Calculated properties

Calculations on a film, in (110) orientation, of Sc3Pd2Zn (about 9 Å thick) with r2SCAN meta-GGA yield a density of states within about 0.2 eV of the Fermi energy of 0.732 states/eV per atom. With r2SCAN meta-GGA, we obtain for Cs2TcBr6(110) in Fm-3m, #225 (14.8 Å film) a density of states within about 0.2 eV of the Fermi energy of 1.592 states/eV per atom. With HSE06 hybrid DFT, we obtain for Ti2Ag in I4/mmm, #139 a density of states within about 0.2 eV of the Fermi energy of 0.378 states/eV per atom and an average Fermi velocity of 5.371 10⁵ m/s. Calculations on Ti3Rh(001) in Cmcm, #63 (4.4 Å film) with DFT (PBEsol) yield a density of states within about 0.2 eV of the Fermi energy of 1.526 states/eV per atom. Calculations on Ba6Au2Al(100) in Fmmm, #69 (8.5 Å film) with r2SCAN meta-GGA yield a density of states within about 0.2 eV of the Fermi energy of 0.948 states/eV per atom. Calculations on the (0001) surface of ScIr2Ga4 in R-3m (13.8 Å film) with DFT (PBEsol) yield a density of states within about 0.2 eV of the Fermi energy of 0.532 states/eV per atom. With DFT-LDA, we obtain for the (100) surface of CaTiIr2Ge in I-4m2 (8.1 Å film) a density of states within about 0.2 eV of the Fermi energy of 0.730 states/eV per atom. Calculations on Ta4NbC4(001) in I4/m, #87 (8.9 Å film) with r2SCAN+SOC (remark: doubtful) yield a density of states within about 0.2 eV of the Fermi energy of 0.369 states/eV per atom. With AM05, we obtain for RhCo2(100) in P4/nmm, #129 (6.5 Å film) a density of states within about 0.2 eV of the Fermi energy of 1.433 states/eV per atom, a spin polarisation near the Fermi level of -34.13 % and a maximum local spin moment of 1.868 Bohr magnetons. With vdW-DF, we obtain for the (110) surface of Nb2Ru3Al in P4/mmm (8.7 Å film) (remark: doubtful) a density of states within about 0.2 eV of the Fermi energy of 0.534 states/eV per atom. Calculations on SrMg2Rh(11-20) in R3m, #160 (6.9 Å film) with DFT (PBEsol) yield a density of states within about 0.2 eV of the Fermi energy of 0.622 states/eV per atom. With r2SCAN meta-GGA, we obtain for Ti4AlSnC2 in P-6m2, #187 a density of states within about 0.2 eV of the Fermi energy of 0.337 states/eV per atom. With DFT (PBEsol), we obtain for ZrNiSi in Imm2, #44 a density of states within about 0.2 eV of the Fermi energy of 0.656 states/eV per atom, an isotropic shear modulus μ (Hill approximation) of 98.60 GPa, a Hill-averaged Young's modulus of 247.7 GPa, an isotropic Poisson ratio (VRH) of 0.256, a polycrystalline P-wave velocity of 6.696 km s⁻¹ and a S-wave velocity of the polycrystalline material of 3.835 km s⁻¹. Calculations on MnNi2Al3(110) in P4/mmm, #123 (5.9 Å film) with HSE06 hybrid DFT yield a density of states within about 0.2 eV of the Fermi energy of 0.349 states/eV per atom, a spin polarisation near the Fermi level of -23.42 % and a maximum local spin moment of 3.962 Bohr magnetons. Calculations on CaGa4(010) in C2/m, #12 (9.1 Å film) with HSE06 hybrid DFT yield a density of states within about 0.2 eV of the Fermi energy of 0.271 states/eV per atom. Calculations on the (010) surface of Zr3MoRu2Si3 in Amm2 (5.9 Å film) with DFT (PBEsol) yield a density of states within about 0.2 eV of the Fermi energy of 0.890 states/eV per atom. With WC, we obtain for a (001) film of AgSnMnTe3 (about 9 Å thick (on the ordered crystal's own axes)) a density of states within about 0.2 eV of the Fermi energy of 0.234 states/eV per atom, a spin polarisation near the Fermi level of 88.41 % and a maximum local spin moment of 3.762 Bohr magnetons. With optPBE-vdW, we obtain for TaW2(001) in C2/m, #12 (12.1 Å film) a density of states within about 0.2 eV of the Fermi energy of 0.684 states/eV per atom. With MS-B86bl, we obtain for NbAuAl(11-20) in P-6m2, #187 (10.9 Å film) a density of states within about 0.2 eV of the Fermi energy of 0.592 states/eV per atom. Calculations on CrAl8(001) in I4/mmm, #139 (3.9 Å film) with r2SCAN+SOC (remark: doubtful) yield a density of states within about 0.2 eV of the Fermi energy of 0.570 states/eV per atom. With DFT-LDA, we obtain for Pt3Ni2Au in P4/mmm, #123 a density of states within about 0.2 eV of the Fermi energy of 1.419 states/eV per atom, a spin polarisation near the Fermi level of -31.78 % and a maximum local spin moment of 0.628 Bohr magnetons. Calculations on TaMoO4(100) in Cmmm, #65 (3.5 Å film) with HSE06 hybrid DFT (remark: doubtful: the k-mesh, or the interpolation on it, may be too coarse) yield a density of states within about 0.2 eV of the Fermi energy of 0.249 states/eV per atom. Calculations on the (100) surface of ZrTiTe3 in P21/m (13.5 Å film) with r2SCAN+SOC yield a density of states within about 0.2 eV of the Fermi energy of 0.762 states/eV per atom. With r2SCAN+D3(BJ)-ATM, we obtain for Sr3Al2SnGe(100) in Imm2, #44 (6.5 Å film) a density of states within about 0.2 eV of the Fermi energy of 0.606 states/eV per atom. Calculations on Co2PdNi4 in R-3m, #166 with r2SCAN meta-GGA yield a density of states within about 0.2 eV of the Fermi energy of 1.147 states/eV per atom, a spin polarisation near the Fermi level of -74.70 % and a maximum local spin moment of 2.026 Bohr magnetons. With r2SCAN meta-GGA, we obtain for Ni3Cu2Ga(100) in Cmmm, #65 (11.0 Å film) a density of states within about 0.2 eV of the Fermi energy of 0.571 states/eV per atom. Calculations on BaZnGe3 in I4mm, #107 with EV93 yield a density of states within about 0.2 eV of the Fermi energy of 0.317 states/eV per atom. With DFT (PBEsol), we obtain for YTi2Ga2(100) in I4/mmm, #139 (8.0 Å film) a density of states within about 0.2 eV of the Fermi energy of 1.092 states/eV per atom, a spin polarisation near the Fermi level of 11.73 % and a maximum local spin moment of 1.054 Bohr magnetons. With DFT (PBEsol), we obtain for CaY2Te3(11-20) in P-3m1, #164 (4.4 Å film) a density of states within about 0.2 eV of the Fermi energy of 0.614 states/eV per atom. Calculations on MnCr2WO8(100) in Cmmm, #65 (9.5 Å film) with HSE06 hybrid DFT (remark: not the ground state) yield a density of states within about 0.2 eV of the Fermi energy of 0.108 states/eV per atom, a spin polarisation near the Fermi level of 100 % and a maximum local spin moment of 3.849 Bohr magnetons. Calculations on ZrAuIn(10-10) in P-62m, #189 (18.7 Å film) with HSE06 hybrid DFT yield a density of states within about 0.2 eV of the Fermi energy of 0.462 states/eV per atom. With DFT-LDA, we obtain for Zr6CO2(10-10) in P-31m, #162 (9.7 Å film) a density of states within about 0.2 eV of the Fermi energy of 0.889 states/eV per atom.